Computed values

1. Bi (bismuth) in R-3m, brittle cleavage parallel to the (01-12) crystallographic plane, A7-type, interlayer spacing of 3.07 Å at the cleavage plane: RPBE on rescaled r2SCAN geometries (remark: not checked against measurements) unrelaxed work of separation (both surfaces combined) 0.667 J/m^2, peak cohesive stress in unrelaxed cleavage, approximated by the stress at r2SCAN's peak-stress opening 5.12 GPa
2. hcp Ru(0001) / melt-quenched Ta2N (thickness ≈ 10 Å) / hcp Ru(0001) trilayer, average of 3 small cells, bottom to top, close-packed directions parallel: DFT-r2SCAN (remark: this method missed its lab check; a learned potential made the glass; the film is partly ordered; it has moments that may be an artifact) rigid work of separation at the weakest rigid cut 4.94 J/m^2, work of separation after relaxation at the weakest rigid cleavage plane 3.39 J/m^2